Simulation summary

crystal & case & theory & average distance from chromium to the coordinated carboxyl oxygen [Å] & average bond distance between Cr and the amine N of the ligand [Å] & mean Cr–O(aqua) distance [Å] & number of H-bonds donated by the solute to the outer waters & number of H-bonds accepted by the solute from the outer waters \\
\hline
monocation [Cr(C2H4NO2)2(H2O)2]⁺ in water solution & octahedral, quartet, ligand bound by 2 amine N and 2 carboxyl O; ligand, in any protonation state: glycinate & B3LYP-D4/C-PCM with 12 explicit outer waters & 1.965 & 2.082 & 1.998 & 7 & 4 \\